low-cristobalite SiO$_{2}$(101) with 4.9 single silanol groups per square nanometre, reaction O-WF5* + N2H4 → O-WF4(NHNH2)* + HF (co-reactant's ligand exchange; following O-H* + WF6 → O-WF5* + HF; the grafted W is bonded to one O of the surface), 1.63 nm² supercell | rev-vdW-DF2//r²SCAN+rVV10 (remark: r2SCAN+rVV10 missed its lab check on barriers; a higher saddle may lie on the way; a lower path may exist; the path ends above the lowest product, and the step's own rise may be far lower) | overall energy barrier including desorption (largest rise from any state to a later one) 1.39 eV